crystal	space group	system	functional	DOS near E$_F$ (about ±0.2 eV) [states/eV per atom]
V5W3	Cmmm	on the lattice of Ta5W3	HSE	1.175